Computed values

| formula | space group | case | theory | remark | result |
|---|---|---|---|---|---|
| AlGa2PAs2 | #156 | neutral vacancy on the Al sublattice (next to 1 As and 3 P), 48-site supercell | M08-HX | doubtful: the moment doesn't fit the electron count, so bands are partly filled on this k-mesh | calculated largest E_g near the Fermi energy 1.052 eV; calculated gap between the highest occupied and lowest unoccupied levels 0.000 eV; total magnetic moment per cell 1.5 Bohr magnetons; largest atomic spin magnetic moment 0.272 Bohr magnetons |
| ZnSc2N | #63 | - | DFT (PBEsol) | - | θ_D from the mean sound velocity 504.1 K |
| FeTiO4 | #119 | Ru dopant on a Fe site, site fraction 1/5 | DFT (PBEsol) | doubtful | D(E) averaged from about 0.4 eV below to about 0.4 eV above E_F 0.453 states/eV per atom; spin polarization near the Fermi level -51.32 %; total magnetic moment per cell 11.93 Bohr magnetons; largest atomic spin magnetic moment 2.707 Bohr magnetons |
| NbVC | P3m1 | - | DFT (r2SCAN) | - | D(E) averaged from about 0.4 eV below to about 0.4 eV above E_F 0.527 states/eV per atom |
| La2Cu2AsP | C2/m | - | DFT (r2SCAN) | - | mean atomic volume 20.7 Å³ per atom |
| HfTa5C6 | P4/mmm | - | DFT (r2SCAN) | - | D(E) averaged from about 0.4 eV below to about 0.4 eV above E_F 0.281 states/eV per atom |
| YTlP2Se6 | P21 | neutral Se vacancy (site 2 of 6), 40-atom cell, from the pure elements | PET-OMAD-S (machine-learned potential) | - | ΔE_f 0.72 eV |
| Al4VO7 | #63 | - | PBEsol+DMFT | - | largest persistent d-electron local moment in the paramagnet 2.955 Bohr magnetons; largest equal-time local magnetic moment of any d shell 3.010 Bohr magnetons |
| Mg4Ca4SiGe3 | #107 | - | DFT (LDA) | - | calculated bandgap 0.00 eV |
| Sn2Hf3S3Se7 | #156 | As dopant on a S site (site 2 of 3), site fraction 1/9 | DFT (PBEsol) | doubtful: it includes the strain energy of another functional's geometry | ΔE_sub 2.47 eV |
| Al2TaTi5C4 | #164 | neutral vacancy on the C sublattice (next to 6 Ti), 48-site supercell | DFT (PBEsol) | - | D(E) averaged from about 0.4 eV below to about 0.4 eV above E_F 0.392 states/eV per atom |
| Heusler AlCo2Nb | - | neutral vacancy on the Nb sublattice, relative to the pure elements, supercell of 32 atoms | hybrid DFT (HSE06) | doubtful: it includes the strain energy of another functional's geometry | ΔE_f 5.12 eV |
| Sr2OBr2 | #72 | S dopant on an O site, site fraction 1/6 | DSH | - | calculated largest E_g near the Fermi energy 5.357 eV; calculated gap between the highest occupied and lowest unoccupied levels 5.357 eV |
| Ga2SeS | R3m | neutral Ga-on-S antisite, 28-atom cell | rev-vdW-DF2 | doubtful: the moment doesn't fit the electron count, so bands are partly filled on this k-mesh | total magnetic moment per cell 0.791 Bohr magnetons; largest atomic spin magnetic moment 0.114 Bohr magnetons |
| LaAgSb | P63/mmc | Ge substituting for Sb, 1 in 12 | DFT (r2SCAN) | doubtful | ΔE_sub 0.91 eV |
| ZnN2H4Te | #4 | neutral vacancy on the H sublattice (site 1 of 4), relative to the pure elements, supercell of 32 atoms | hybrid DFT (HSE06) | - | ΔE_f 1.58 eV |
| PtNi3Zn4 | Pmmm | neutral Ni vacancy (next to 2 Ni, 2 Pt and 8 Zn), 32-atom cell | DFT (PBEsol) | doubtful: the average over energy may be far from the value at the Fermi level itself, and can even change the other way | D(E) averaged from about 0.4 eV below to about 0.4 eV above E_F 0.361 states/eV per atom |
| Pd2Ta | #71 | Al dopant on a Pd site, site fraction 1/18 | DFT (PBEsol) | - | ΔE_sub -0.07 eV |
| GaZnCuY3Mg3 | #143 | neutral Y interstitial, relative to the pure elements, supercell of 27 atoms | DFT (r2SCAN) | - | ΔE_f 3.26 eV |
| GaAgSc2 | #225 | neutral Ag-on-Sc antisite defect, 32-site supercell | TM | - | D(E) averaged from about 0.4 eV below to about 0.4 eV above E_F 0.746 states/eV per atom |
| In2Pd4La | #139 | - | DFT (PBEsol) | - | E_form -0.69 eV atom⁻¹ |
| RbAlPH | P63mc | - | hybrid DFT (HSE06) | - | calculated smallest valence-to-conduction band gap at the same k-point 3.460 eV |
| MoWNb(100) surface | #12 | 7.8 Å thick film | HISS+SOC | - | D(E) averaged from about 0.2 eV below to about 0.2 eV above E_F 0.640 states/eV per atom |
| Ti2Zr3Hf3N8 | #8 | neutral vacancy on the N sublattice (next to 2 Ti and 4 Zr), 48-site supercell | DFT (r2SCAN) | - | mean radial displacement of the defect's first coordination shell (positive outward) 0.067 Å; displacement d_max of the most displaced host atom 0.127 Å |